Relaxed structures from a DFT study of a Ga vacancy near the interface of pseudomorphic Al0.25Ga0.75N on GaN(0001)

They can include metastable forms and reference structures, such as a clean host or a free molecule. Learned potentials proposed many of the starting structures, and made any amorphous part.

A periodic cell (Al20Ga139N160, charge +2, net moment 1 μB), relaxed in r2SCAN:
319
Lattice="12.7344 0 0 0 11.0283 0 0 0 25.7721" pbc="T T T"
N 3.361 1.916 0.61
N 6.388 1.844 0.703
N 9.546 1.862 0.652
N 1.547 4.557 0.7
N 4.764 4.608 0.704
N 7.944 4.612 0.702
N 11.13 4.611 0.695
N 0.014 7.39 0.677
N 3.156 7.359 0.718
N 6.366 7.359 0.664
N 9.562 7.381 0.711
N 4.781 10.1 0.717
N 7.972 10.118 0.703
N 11.181 10.175 0.718
N 1.614 10.318 0.963
Ga 4.814 0.905 1.331
Ga 7.979 0.925 1.326
Ga 11.193 1.028 1.259
Ga 12.681 3.575 1.254
Ga 3.164 3.681 1.319
Ga 6.36 3.682 1.332
Ga 9.53 3.691 1.316
Ga 1.566 6.411 1.341
Ga 4.788 6.435 1.33
Ga 7.958 6.449 1.329
Ga 11.145 6.442 1.329
Ga 6.394 9.18 1.335
Ga 9.559 9.219 1.345
Ga 3.279 9.14 1.412
Ga 12.671 9.174 1.404
N 1.704 0.501 1.597
N 1.686 0.603 2.893
N 11.165 0.899 3.235
N 0.007 3.629 3.229
N 4.787 0.878 3.28
N 7.969 0.897 3.281
N 3.172 3.649 3.269
N 6.368 3.653 3.286
N 9.547 3.655 3.272
N 1.587 6.398 3.29
N 4.787 6.401 3.284
N 7.962 6.421 3.284
N 11.141 6.405 3.28
N 3.227 9.117 3.325
N 12.708 9.127 3.321
N 6.379 9.167 3.288
N 9.56 9.18 3.291
Ga 3.261 1.848 3.882
Ga 6.388 1.823 3.93
Ga 9.537 1.828 3.918
Ga 12.604 1.889 3.946
Ga 1.586 4.563 3.917
Ga 4.789 4.572 3.928
Ga 7.957 4.584 3.926
Ga 11.124 4.578 3.91
Ga 6.375 7.33 3.938
Ga 9.55 7.336 3.93
Ga 1.6 9.928 3.942
Ga 7.965 10.089 3.936
Ga 11.134 10.091 3.94
Ga 3.199 7.274 3.953
Ga 12.722 7.286 3.957
Ga 4.805 10.075 3.957
N 0.016 1.802 5.841
N 3.163 1.796 5.811
N 6.367 1.816 5.874
N 9.56 1.815 5.864
N 1.586 4.566 5.862
N 4.771 4.565 5.873
N 7.961 4.574 5.874
N 11.15 4.565 5.859
N 0.001 7.323 5.891
N 3.183 7.318 5.89
N 6.367 7.328 5.884
N 9.555 7.33 5.878
N 1.594 10.08 5.855
N 4.78 10.082 5.89
N 7.962 10.088 5.881
N 11.144 10.092 5.878
Ga 1.599 0.881 6.517
Ga 4.778 0.893 6.516
Ga 7.961 0.896 6.526
Ga 11.134 0.889 6.531
Ga 3.178 3.649 6.508
Ga 0.004 3.662 6.527
Ga 6.37 3.655 6.526
Ga 9.551 3.655 6.521
Ga 1.592 6.403 6.536
Ga 4.781 6.404 6.535
Ga 7.961 6.411 6.528
Ga 11.138 6.405 6.53
Ga 3.195 9.157 6.533
Ga 6.376 9.164 6.537
Ga 9.549 9.166 6.532
Ga 12.727 9.162 6.53
N 1.591 0.899 8.453
N 4.769 0.905 8.459
N 7.96 0.904 8.47
N 11.146 0.904 8.467
N -0.001 3.653 8.466
N 3.181 3.651 8.453
N 6.367 3.659 8.472
N 9.552 3.659 8.466
N 1.592 6.41 8.476
N 4.775 6.413 8.476
N 7.96 6.417 8.473
N 11.142 6.412 8.473
N 0.001 9.173 8.469
N 3.181 9.172 8.474
N 6.368 9.174 8.478
N 9.553 9.174 8.477
Ga 0.002 1.818 9.122
Ga 3.182 1.82 9.117
Ga 6.366 1.821 9.117
Ga 9.55 1.825 9.119
Ga 1.594 4.574 9.12
Ga 4.772 4.575 9.118
Ga 7.96 4.58 9.12
Ga 11.14 4.577 9.122
Ga -0.001 7.332 9.12
Ga 3.184 7.331 9.124
Ga 6.368 7.335 9.123
Ga 9.55 7.334 9.124
Ga 1.591 10.091 9.123
Ga 4.776 10.095 9.119
Ga 7.959 10.095 9.124
Ga 11.144 10.093 9.123
N 0.001 1.825 11.066
N 3.18 1.828 11.06
N 6.364 1.825 11.066
N 9.551 1.829 11.063
N 1.593 4.585 11.066
N 4.769 4.585 11.066
N 7.96 4.587 11.069
N 11.141 4.586 11.069
N -0.001 7.343 11.064
N 3.182 7.34 11.071
N 6.366 7.342 11.068
N 9.55 7.34 11.072
N 1.588 10.103 11.068
N 4.775 10.103 11.067
N 7.956 10.102 11.071
N 11.145 10.102 11.069
Ga 1.592 0.911 11.719
Ga 4.772 0.912 11.716
Ga 7.959 0.912 11.716
Ga 11.14 0.912 11.717
Ga -0.001 3.667 11.706
Ga 3.182 3.664 11.717
Ga 6.365 3.667 11.703
Ga 9.549 3.666 11.716
Ga 1.589 6.425 11.716
Ga 4.775 6.424 11.716
Ga 7.956 6.425 11.717
Ga 11.143 6.425 11.717
Ga -0.001 9.18 11.717
Ga 3.183 9.182 11.706
Ga 6.365 9.181 11.716
Ga 9.55 9.182 11.706
N 6.363 3.675 13.647
N 12.732 3.675 13.65
N 3.18 9.19 13.649
N 9.549 9.19 13.65
N 1.62 0.936 13.673
N 4.74 0.936 13.672
N 7.987 0.937 13.672
N 11.11 0.936 13.672
N 3.18 3.639 13.672
N 9.549 3.64 13.672
N 1.558 6.449 13.673
N 4.803 6.45 13.672
N 7.926 6.45 13.673
N 11.172 6.45 13.673
N 6.364 9.155 13.672
N 12.732 9.154 13.673
Al 3.181 1.838 14.281
Ga 6.364 1.838 14.291
Al 9.548 1.838 14.279
Ga 12.732 1.838 14.294
Ga 1.589 4.595 14.294
Ga 4.772 4.595 14.292
Ga 7.956 4.595 14.29
Ga 11.14 4.595 14.293
Ga 3.18 7.353 14.293
Al 6.364 7.353 14.279
Ga 9.549 7.353 14.293
Al 12.732 7.353 14.281
Ga 1.589 10.109 14.294
Ga 4.772 10.109 14.293
Ga 7.957 10.109 14.292
Ga 11.14 10.109 14.293
N 3.179 1.845 16.176
N 9.548 1.845 16.174
N 6.362 1.88 16.249
N 4.801 4.585 16.249
N 7.924 4.584 16.247
N 11.17 4.586 16.25
N 6.363 7.36 16.174
N 12.732 7.361 16.177
N 7.987 10.098 16.249
N 12.731 1.881 16.252
N 1.557 4.586 16.252
N 3.179 7.397 16.251
N 9.548 7.396 16.25
N 1.619 10.1 16.252
N 4.739 10.098 16.251
N 11.11 10.098 16.251
Ga 7.961 0.93 16.849
Al 6.362 3.684 16.844
Ga 9.547 3.677 16.849
Al 12.73 3.685 16.848
Ga 7.949 6.445 16.848
Al 9.548 9.199 16.849
Ga 1.594 0.93 16.854
Ga 4.764 0.93 16.853
Ga 11.133 0.93 16.852
Ga 3.179 3.676 16.853
Ga 1.582 6.446 16.855
Ga 4.776 6.446 16.851
Ga 11.146 6.446 16.852
Al 3.178 9.199 16.851
Ga 6.363 9.191 16.851
Ga 12.732 9.192 16.855
N 6.361 3.691 18.739
N 12.729 3.691 18.745
N 3.175 9.207 18.75
N 9.55 9.207 18.746
N 1.619 0.953 18.818
N 4.734 0.951 18.817
N 7.988 0.953 18.811
N 11.106 0.952 18.817
N 3.177 3.652 18.816
N 9.546 3.653 18.811
N 1.554 6.47 18.82
N 4.8 6.47 18.814
N 7.921 6.468 18.809
N 11.174 6.47 18.816
N 6.361 9.168 18.813
N 12.733 9.171 18.821
Al 3.176 1.853 19.415
Ga 6.362 1.86 19.404
Al 9.546 1.854 19.407
Ga 12.729 1.861 19.408
Ga 1.58 4.609 19.409
Ga 4.776 4.609 19.405
Ga 7.947 4.608 19.404
Ga 11.142 4.61 19.407
Ga 3.178 7.378 19.418
Al 6.362 7.368 19.408
Ga 9.546 7.374 19.408
Al 12.731 7.373 19.418
Ga 1.593 10.126 19.421
Ga 4.763 10.119 19.414
Ga 7.96 10.121 19.407
Ga 11.135 10.121 19.416
N 3.17 1.857 21.317
N 9.547 1.858 21.305
N 6.362 7.372 21.303
N 12.732 7.387 21.32
N 6.36 1.896 21.368
N 12.726 1.901 21.381
N 1.548 4.6 21.377
N 4.801 4.601 21.37
N 7.918 4.597 21.368
N 11.169 4.603 21.375
N 3.175 7.423 21.391
N 9.546 7.413 21.374
N 1.619 10.128 21.401
N 4.732 10.105 21.384
N 7.989 10.109 21.373
N 11.114 10.113 21.392
Ga 4.768 0.94 21.96
Ga 7.957 0.942 21.959
Ga 11.131 0.949 21.967
Ga 1.58 0.961 21.982
Ga 3.179 3.698 21.958
Al 6.359 3.697 21.963
Ga 9.541 3.693 21.959
Al 12.723 3.701 21.966
Ga 1.58 6.46 21.971
Ga 4.777 6.461 21.966
Ga 7.948 6.457 21.963
Ga 11.143 6.465 21.967
Ga 0.005 9.214 21.99
Al 3.171 9.221 21.995
Ga 6.364 9.201 21.965
Al 9.548 9.212 21.971
N 4.734 0.953 23.921
N 7.986 0.959 23.923
N 11.1 0.97 23.948
N 3.175 3.667 23.919
N 6.356 3.697 23.863
N 9.539 3.664 23.922
N 12.716 3.707 23.875
N 1.55 6.477 23.94
N 4.799 6.484 23.934
N 7.922 6.478 23.928
N 11.181 6.494 23.934
N 3.15 9.241 23.924
N 6.363 9.17 23.932
N 9.557 9.218 23.873
N 1.586 1.01 23.998
N 0.028 9.204 23.99
Al 3.188 1.874 24.515
Ga 6.361 1.862 24.515
Al 9.529 1.87 24.522
Ga 1.583 4.614 24.512
Ga 4.771 4.618 24.516
Ga 7.943 4.617 24.516
Ga 11.122 4.633 24.511
Al 0.005 7.384 24.542
Ga 3.173 7.379 24.526
Al 6.364 7.372 24.532
Ga 9.546 7.382 24.523
Ga 4.778 10.13 24.526
Ga 7.96 10.129 24.516
Ga 11.136 10.136 24.528
Ga 12.687 1.903 24.576
Ga 1.593 10.209 24.564

A periodic cell (Al20Ga139N160, charge +2, net moment 1 μB), relaxed in r2SCAN:
319
Lattice="12.7344 0 0 0 11.0283 0 0 0 25.7721" pbc="T T T"
N 3.353 1.953 0.606
N 6.389 1.833 0.705
N 9.596 1.832 0.681
N 1.592 4.59 0.712
N 4.793 4.616 0.703
N 7.967 4.59 0.71
N 11.156 4.569 0.717
N 0.006 7.331 0.657
N 3.183 7.345 0.694
N 9.559 7.348 0.703
N 6.375 7.358 0.656
N 4.728 10.099 0.694
N 7.972 10.102 0.711
N 11.206 10.105 0.72
N 0.193 1.744 0.966
Ga 4.784 0.903 1.316
Ga 7.971 0.914 1.332
Ga 3.199 3.713 1.329
Ga 6.37 3.675 1.336
Ga 9.547 3.67 1.348
Ga 1.597 6.439 1.323
Ga 7.954 6.435 1.329
Ga 11.144 6.441 1.331
Ga 4.793 6.455 1.323
Ga 0.107 9.18 1.259
Ga 3.081 9.206 1.252
Ga 6.355 9.182 1.322
Ga 9.565 9.175 1.343
Ga 11.094 0.868 1.408
Ga 0.013 3.775 1.414
N 1.287 1.219 1.601
N 1.364 1.152 2.898
N 3.152 9.227 3.226
N 12.728 9.223 3.235
N 4.746 0.921 3.265
N 7.929 0.928 3.285
N 11.071 0.925 3.324
N 3.155 3.705 3.279
N 6.345 3.686 3.289
N 9.529 3.688 3.299
N 12.697 3.748 3.327
N 7.942 6.446 3.284
N 1.577 6.454 3.278
N 4.764 6.455 3.278
N 11.124 6.464 3.283
N 6.347 9.2 3.275
N 9.539 9.203 3.29
Ga 3.233 1.897 3.881
Ga 6.35 1.853 3.927
Ga 12.579 1.932 3.945
Ga 4.772 4.622 3.93
Ga 7.933 4.613 3.934
Ga 3.176 7.358 3.911
Ga 6.357 7.367 3.932
Ga 9.524 7.369 3.935
Ga 12.715 7.355 3.922
Ga 1.575 9.979 3.942
Ga 4.763 10.116 3.909
Ga 7.939 10.119 3.928
Ga 11.117 10.11 3.941
Ga 9.483 1.861 3.96
Ga 1.58 4.632 3.956
Ga 11.086 4.646 3.957
N 3.137 1.841 5.81
N 1.571 10.143 5.838
N 6.338 1.849 5.872
N 9.523 1.853 5.896
N 12.709 1.856 5.857
N 1.572 4.617 5.888
N 4.752 4.607 5.873
N 7.936 4.607 5.882
N 11.117 4.615 5.893
N 3.164 7.377 5.859
N 6.349 7.364 5.878
N 9.532 7.365 5.881
N 12.719 7.375 5.867
N 4.753 10.118 5.856
N 7.94 10.121 5.876
N 11.126 10.119 5.879
Ga 1.562 0.945 6.517
Ga 4.75 0.925 6.506
Ga 7.929 0.927 6.534
Ga 11.111 0.928 6.532
Ga 3.162 3.691 6.515
Ga 6.346 3.688 6.528
Ga 9.524 3.693 6.542
Ga 12.711 3.703 6.535
Ga 4.757 6.449 6.523
Ga 7.94 6.444 6.531
Ga 1.577 6.458 6.528
Ga 11.122 6.455 6.535
Ga 3.178 9.205 6.524
Ga 6.35 9.2 6.522
Ga 9.526 9.2 6.532
Ga 12.705 9.204 6.531
N 1.574 0.929 8.453
N 4.752 0.929 8.451
N 7.939 0.927 8.476
N 11.128 0.929 8.471
N 3.168 3.678 8.457
N 6.351 3.685 8.474
N 9.535 3.687 8.482
N 12.719 3.684 8.474
N 1.579 6.445 8.469
N 4.757 6.443 8.467
N 7.944 6.443 8.476
N 11.131 6.446 8.477
N 3.164 9.203 8.463
N 6.349 9.201 8.468
N 9.536 9.2 8.477
N 12.724 9.203 8.467
Ga 3.167 1.846 9.116
Ga 6.347 1.845 9.117
Ga 9.533 1.847 9.122
Ga 12.718 1.846 9.123
Ga 1.581 4.604 9.117
Ga 4.758 4.604 9.116
Ga 7.943 4.606 9.126
Ga 11.126 4.607 9.126
Ga 3.17 7.361 9.12
Ga 6.352 7.361 9.118
Ga 9.536 7.36 9.126
Ga 12.723 7.362 9.123
Ga 1.577 10.122 9.121
Ga 4.762 10.121 9.115
Ga 7.941 10.118 9.123
Ga 11.129 10.119 9.123
N 3.173 1.842 11.059
N 6.355 1.839 11.066
N 9.542 1.841 11.066
N 12.727 1.839 11.068
N 1.587 4.601 11.065
N 4.762 4.6 11.065
N 7.952 4.6 11.073
N 11.133 4.601 11.073
N 3.175 7.356 11.067
N 6.358 7.357 11.063
N 9.543 7.354 11.073
N 12.727 7.358 11.066
N 1.581 10.117 11.066
N 4.768 10.116 11.063
N 7.948 10.114 11.071
N 11.138 10.115 11.07
Ga 1.585 0.925 11.718
Ga 4.764 0.924 11.716
Ga 7.951 0.924 11.716
Ga 11.133 0.924 11.718
Ga 3.175 3.678 11.715
Ga 6.357 3.679 11.704
Ga 9.543 3.678 11.718
Ga 12.727 3.681 11.706
Ga 1.583 6.438 11.716
Ga 4.769 6.438 11.714
Ga 7.949 6.438 11.717
Ga 11.137 6.439 11.719
Ga 3.176 9.196 11.705
Ga 6.358 9.192 11.715
Ga 9.543 9.194 11.707
Ga 12.727 9.193 11.719
N 6.364 3.675 13.648
N 12.733 3.675 13.649
N 3.181 9.19 13.648
N 1.621 0.936 13.673
N 4.742 0.936 13.671
N 7.988 0.937 13.672
N 11.111 0.936 13.673
N 3.181 3.639 13.671
N 9.55 3.639 13.674
N 1.559 6.449 13.672
N 4.804 6.45 13.671
N 7.927 6.45 13.674
N 11.172 6.45 13.675
N 6.364 9.154 13.671
N 9.55 9.19 13.651
N 12.733 9.154 13.674
Ga -0.001 1.837 14.294
Al 3.183 1.837 14.28
Ga 6.366 1.837 14.292
Al 9.55 1.837 14.281
Ga 1.59 4.593 14.293
Ga 4.774 4.593 14.291
Ga 7.958 4.593 14.291
Ga 11.142 4.593 14.294
Al -0.001 7.351 14.281
Ga 3.182 7.351 14.291
Al 6.366 7.351 14.278
Ga 9.55 7.352 14.294
Ga 1.591 10.108 14.294
Ga 4.774 10.108 14.292
Ga 7.958 10.108 14.292
Ga 11.141 10.108 14.294
N 3.188 1.832 16.175
N 9.558 1.832 16.176
N 6.373 1.867 16.249
N 4.81 4.571 16.248
N 7.934 4.571 16.249
N 0.004 7.347 16.177
N 6.372 7.347 16.172
N 3.187 7.382 16.248
N 4.749 10.086 16.249
N 7.996 10.086 16.25
N 0.005 1.867 16.252
N 1.565 4.57 16.251
N 11.179 4.571 16.252
N 9.557 7.383 16.251
N 1.627 10.086 16.251
N 11.117 10.087 16.252
Al 6.373 3.67 16.845
Ga 4.787 6.431 16.848
Ga 7.959 6.431 16.849
Al 3.188 9.184 16.846
Ga 6.373 9.178 16.849
Al 9.558 9.185 16.85
Ga 1.603 0.916 16.853
Ga 4.775 0.917 16.852
Ga 7.973 0.917 16.852
Ga 11.143 0.917 16.856
Al 0.005 3.668 16.851
Ga 3.188 3.662 16.853
Ga 9.557 3.662 16.854
Ga 1.59 6.429 16.852
Ga 11.154 6.429 16.854
Ga 0.004 9.177 16.854
N 0.01 3.66 18.749
N 6.38 3.666 18.74
N 3.193 9.179 18.743
N 9.565 9.182 18.747
N 1.636 0.926 18.817
N 4.754 0.928 18.815
N 8.008 0.929 18.815
N 11.126 0.928 18.821
N 3.192 3.625 18.817
N 9.564 3.626 18.818
N 1.568 6.439 18.815
N 4.819 6.443 18.809
N 7.938 6.442 18.81
N 11.187 6.438 18.818
N 0.009 9.142 18.818
N 6.379 9.143 18.81
Ga 0.016 1.831 19.42
Al 3.194 1.825 19.414
Ga 6.383 1.835 19.405
Al 9.568 1.826 19.418
Ga 1.594 4.579 19.412
Ga 4.793 4.581 19.403
Ga 7.966 4.582 19.407
Ga 11.162 4.577 19.418
Al 0.01 7.341 19.412
Ga 3.195 7.346 19.405
Al 6.379 7.342 19.404
Ga 9.562 7.348 19.409
Ga 1.608 10.094 19.408
Ga 4.782 10.094 19.406
Ga 7.977 10.097 19.409
Ga 11.15 10.098 19.418
N 3.195 1.817 21.317
N 9.581 1.821 21.319
N 0.014 7.339 21.31
N 6.384 7.339 21.299
N 0.031 1.851 21.4
N 6.391 1.863 21.37
N 1.567 4.556 21.382
N 4.825 4.561 21.367
N 7.945 4.562 21.373
N 11.2 4.553 21.391
N 3.197 7.373 21.372
N 9.569 7.377 21.376
N 1.641 10.072 21.38
N 4.756 10.073 21.373
N 8.011 10.078 21.375
N 11.131 10.083 21.394
Ga 1.623 0.888 21.982
Ga 4.796 0.906 21.956
Ga 7.987 0.909 21.969
Ga 11.165 0.913 21.991
Al 0.02 3.648 21.993
Ga 3.201 3.659 21.957
Al 6.385 3.663 21.965
Ga 9.566 3.655 21.972
Ga 1.6 6.419 21.961
Ga 4.8 6.421 21.957
Ga 7.968 6.423 21.963
Ga 11.162 6.418 21.966
Ga 0.02 9.167 21.97
Al 3.198 9.171 21.964
Ga 6.385 9.169 21.961
Al 9.568 9.177 21.973
N 4.773 0.922 23.916
N 8.03 0.928 23.937
N 0.027 3.617 23.922
N 3.198 3.623 23.918
N 9.568 3.62 23.939
N 6.385 3.663 23.864
N 1.57 6.428 23.927
N 4.83 6.437 23.921
N 7.94 6.441 23.927
N 11.193 6.424 23.934
N 6.386 9.14 23.927
N 3.2 9.163 23.873
N 9.575 9.18 23.875
N 1.671 0.869 23.998
N 11.168 0.936 23.991
N 0.021 9.127 23.951
Al 3.224 1.824 24.511
Ga 6.394 1.831 24.516
Al 9.582 1.829 24.545
Ga 1.613 4.575 24.521
Ga 4.798 4.58 24.514
Ga 7.97 4.583 24.522
Ga 11.16 4.567 24.526
Al 0.012 7.318 24.527
Ga 3.204 7.321 24.509
Al 6.383 7.342 24.525
Ga 9.564 7.339 24.517
Ga 4.792 10.096 24.507
Ga 7.98 10.096 24.522
Ga 11.159 10.09 24.529
Ga 0.087 1.786 24.563
Ga 1.623 10.036 24.583

A periodic cell (Al20Ga139N160, charge +2, net moment 1 μB), relaxed in r2SCAN:
319
Lattice="12.7344 0 0 0 11.0283 0 0 0 25.7721" pbc="T T T"
N 9.516 1.871 0.646
N 6.328 1.835 0.712
N 1.53 4.547 0.707
N 4.702 4.524 0.724
N 7.919 4.603 0.704
N 11.112 4.636 0.692
N 6.351 7.323 0.666
N 0.031 7.438 0.679
N 3.158 7.354 0.717
N 9.556 7.385 0.708
N 4.816 10.072 0.717
N 7.973 10.112 0.704
N 11.182 10.19 0.7
N 2.968 1.552 0.847
N 1.737 10.418 0.887
Ga 11.171 1.038 1.249
Ga 7.961 0.922 1.331
Ga 12.648 3.596 1.261
Ga 9.518 3.701 1.319
Ga 1.563 6.426 1.343
Ga 4.766 6.402 1.337
Ga 7.959 6.44 1.334
Ga 11.154 6.475 1.331
Ga 6.412 9.147 1.342
Ga 9.573 9.224 1.342
Ga 4.829 0.839 1.38
Ga 3.093 3.642 1.381
Ga 6.344 3.671 1.355
Ga 3.278 9.158 1.388
Ga 12.732 9.272 1.374
N 1.977 0.688 1.484
N 1.767 0.818 2.902
N 11.18 0.921 3.214
N 0.015 3.647 3.222
N 4.831 0.883 3.302
N 7.99 0.91 3.28
N 3.188 3.652 3.296
N 6.379 3.663 3.297
N 9.56 3.673 3.269
N 1.6 6.414 3.285
N 4.793 6.409 3.284
N 7.977 6.428 3.284
N 11.165 6.431 3.277
N 3.239 9.149 3.307
N 0.026 9.188 3.29
N 6.402 9.167 3.29
N 9.582 9.191 3.285
Ga 12.725 1.844 3.845
Ga 3.265 1.825 3.889
Ga 6.416 1.833 3.946
Ga 9.572 1.842 3.911
Ga 1.589 4.579 3.921
Ga 4.796 4.581 3.94
Ga 7.973 4.593 3.932
Ga 11.147 4.589 3.905
Ga 0.013 7.336 3.936
Ga 3.205 7.305 3.945
Ga 6.387 7.332 3.94
Ga 9.567 7.348 3.928
Ga 1.642 10.042 3.887
Ga 7.987 10.1 3.934
Ga 11.16 10.115 3.918
Ga 4.827 10.075 3.961
N 0.049 1.81 5.788
N 3.192 1.812 5.823
N 1.618 10.114 5.821
N 6.389 1.828 5.883
N 9.58 1.828 5.857
N 1.602 4.581 5.86
N 4.787 4.579 5.879
N 7.975 4.585 5.877
N 11.165 4.581 5.853
N 0.018 7.347 5.874
N 3.197 7.336 5.882
N 6.381 7.337 5.883
N 9.569 7.343 5.874
N 4.8 10.092 5.891
N 7.979 10.099 5.878
N 11.163 10.106 5.858
Ga 1.616 0.904 6.511
Ga 4.797 0.905 6.519
Ga 7.985 0.908 6.525
Ga 11.169 0.91 6.5
Ga 0.017 3.658 6.5
Ga 3.193 3.66 6.508
Ga 6.385 3.668 6.531
Ga 9.569 3.667 6.515
Ga 1.603 6.42 6.526
Ga 4.791 6.419 6.534
Ga 7.977 6.423 6.528
Ga 11.158 6.421 6.519
Ga 0.018 9.188 6.505
Ga 3.203 9.177 6.52
Ga 6.394 9.174 6.536
Ga 9.571 9.181 6.523
N 1.603 0.911 8.449
N 11.163 0.916 8.446
N 0.011 3.659 8.448
N 4.784 0.913 8.462
N 7.975 0.912 8.469
N 3.192 3.662 8.454
N 6.378 3.669 8.476
N 9.563 3.669 8.461
N 1.601 6.421 8.468
N 4.785 6.424 8.476
N 7.971 6.426 8.473
N 11.155 6.423 8.464
N 0.017 9.187 8.451
N 3.19 9.183 8.464
N 6.381 9.182 8.478
N 9.567 9.184 8.47
Ga 0.013 1.828 9.113
Ga 3.194 1.83 9.114
Ga 6.38 1.829 9.117
Ga 9.567 1.832 9.109
Ga 1.601 4.582 9.109
Ga 4.782 4.585 9.117
Ga 7.973 4.589 9.118
Ga 11.154 4.586 9.11
Ga 0.01 7.346 9.109
Ga 3.192 7.342 9.118
Ga 6.379 7.343 9.122
Ga 9.564 7.344 9.117
Ga 1.602 10.103 9.115
Ga 4.786 10.102 9.116
Ga 7.973 10.103 9.12
Ga 11.159 10.106 9.108
N 0.006 1.831 11.061
N 3.187 1.833 11.059
N 6.371 1.83 11.066
N 9.559 1.834 11.057
N 1.597 4.59 11.06
N 4.775 4.591 11.067
N 7.967 4.592 11.069
N 11.148 4.591 11.061
N 3.187 7.346 11.067
N 6.371 7.347 11.068
N 9.557 7.346 11.067
N 0.005 7.351 11.057
N 1.594 10.108 11.063
N 4.781 10.107 11.066
N 7.963 10.107 11.069
N 11.152 10.109 11.06
Ga 1.597 0.916 11.714
Ga 4.777 0.916 11.713
Ga 7.966 0.917 11.712
Ga 11.146 0.916 11.712
Ga 0.004 3.672 11.701
Ga 3.185 3.67 11.713
Ga 6.37 3.672 11.702
Ga 9.556 3.67 11.711
Ga 1.593 6.43 11.71
Ga 4.779 6.429 11.714
Ga 7.962 6.43 11.715
Ga 11.149 6.43 11.71
Ga 0.004 9.186 11.711
Ga 3.187 9.187 11.703
Ga 6.371 9.185 11.714
Ga 9.557 9.187 11.7
N 6.363 3.676 13.648
N 12.732 3.676 13.647
N 3.18 9.19 13.649
N 9.55 9.191 13.647
N 1.62 0.937 13.672
N 4.74 0.937 13.672
N 7.987 0.938 13.671
N 11.11 0.937 13.67
N 3.179 3.64 13.672
N 9.549 3.64 13.67
N 1.558 6.45 13.67
N 4.802 6.45 13.673
N 7.926 6.451 13.673
N 11.172 6.451 13.67
N 6.364 9.155 13.673
N 12.733 9.155 13.67
Al 3.18 1.838 14.28
Ga 6.363 1.839 14.291
Al 9.548 1.839 14.277
Ga 12.731 1.839 14.291
Ga 1.588 4.596 14.291
Ga 4.771 4.595 14.291
Ga 7.955 4.595 14.29
Ga 11.14 4.596 14.289
Ga 3.18 7.353 14.292
Al 6.363 7.353 14.278
Ga 9.549 7.353 14.289
Al 12.732 7.353 14.278
Ga 1.589 10.109 14.292
Ga 4.771 10.109 14.292
Ga 7.956 10.11 14.29
Ga 11.14 10.109 14.29
N 3.174 1.842 16.177
N 9.541 1.841 16.174
N 7.917 4.58 16.25
N 11.164 4.582 16.249
N 6.356 7.356 16.176
N 9.543 7.392 16.249
N 12.728 7.357 16.176
N 11.104 10.095 16.25
N 6.355 1.877 16.251
N 12.725 1.878 16.252
N 1.552 4.582 16.252
N 4.794 4.58 16.252
N 3.174 7.392 16.254
N 1.614 10.096 16.253
N 4.734 10.095 16.253
N 7.98 10.095 16.25
Ga 7.953 0.927 16.85
Ga 11.126 0.926 16.849
Al 6.354 3.679 16.849
Ga 9.54 3.674 16.848
Al 12.724 3.682 16.848
Ga 7.943 6.441 16.848
Ga 11.14 6.442 16.85
Al 9.542 9.195 16.846
Ga 1.588 0.927 16.853
Ga 4.757 0.926 16.855
Ga 3.172 3.672 16.855
Ga 1.577 6.441 16.856
Ga 4.77 6.44 16.854
Al 3.173 9.194 16.853
Ga 6.356 9.187 16.852
Ga 12.726 9.188 16.853
N 6.346 3.682 18.748
N 12.719 3.687 18.747
N 9.538 9.2 18.745
N 1.606 0.946 18.82
N 4.721 0.944 18.822
N 7.971 0.946 18.815
N 11.091 0.945 18.815
N 3.165 3.641 18.822
N 9.534 3.647 18.812
N 1.545 6.459 18.825
N 4.79 6.457 18.821
N 7.91 6.46 18.812
N 11.164 6.464 18.815
N 3.167 9.199 18.754
N 6.349 9.159 18.818
N 12.723 9.162 18.82
Al 3.163 1.843 19.42
Ga 6.345 1.85 19.414
Al 9.53 1.847 19.407
Ga 12.714 1.855 19.404
Ga 1.572 4.598 19.419
Ga 4.759 4.596 19.418
Ga 7.934 4.6 19.405
Ga 11.13 4.604 19.407
Ga 3.169 7.368 19.42
Al 6.35 7.357 19.411
Ga 9.535 7.367 19.407
Al 12.721 7.364 19.416
Ga 1.583 10.117 19.418
Ga 4.753 10.114 19.421
Ga 7.949 10.113 19.407
Ga 11.124 10.114 19.413
N 3.149 1.84 21.328
N 9.523 1.85 21.305
N 6.344 7.357 21.308
N 12.722 7.375 21.319
N 6.331 1.881 21.387
N 12.702 1.894 21.374
N 1.54 4.582 21.397
N 4.773 4.579 21.393
N 7.896 4.585 21.372
N 11.152 4.595 21.376
N 3.164 7.408 21.395
N 9.532 7.403 21.373
N 1.608 10.115 21.398
N 4.72 10.1 21.398
N 7.973 10.099 21.375
N 11.1 10.104 21.389
Ga 1.548 0.948 21.973
Ga 4.735 0.93 21.989
Ga 7.936 0.93 21.963
Ga 11.109 0.942 21.962
Ga 3.157 3.663 21.994
Al 6.34 3.684 21.974
Ga 9.523 3.686 21.958
Al 12.703 3.689 21.97
Ga 1.567 6.447 21.975
Ga 4.761 6.442 21.975
Ga 7.935 6.446 21.964
Ga 11.131 6.457 21.967
Al 3.16 9.207 21.993
Ga 6.352 9.187 21.967
Al 9.534 9.202 21.968
Ga 12.726 9.204 21.983
N 7.95 0.949 23.929
N 11.064 0.965 23.937
N 6.333 3.682 23.874
N 9.519 3.659 23.92
N 12.691 3.698 23.877
N 4.782 6.449 23.947
N 1.539 6.458 23.945
N 7.91 6.466 23.929
N 11.171 6.493 23.935
N 6.353 9.149 23.934
N 3.146 9.221 23.917
N 9.543 9.21 23.868
N 4.675 0.944 23.983
N 1.524 0.988 23.977
N 3.143 3.594 23.995
N 0.016 9.196 23.981
Ga 6.329 1.851 24.524
Al 9.498 1.865 24.52
Ga 1.556 4.598 24.523
Ga 4.743 4.58 24.535
Ga 7.923 4.608 24.52
Ga 11.101 4.634 24.51
Al 6.35 7.347 24.536
Ga 3.162 7.361 24.53
Ga 9.534 7.376 24.523
Al 12.732 7.383 24.545
Ga 4.773 10.101 24.534
Ga 7.949 10.116 24.52
Ga 11.123 10.133 24.517
Ga 1.588 10.191 24.545
Al 3.093 1.79 24.573
Ga 12.637 1.897 24.592
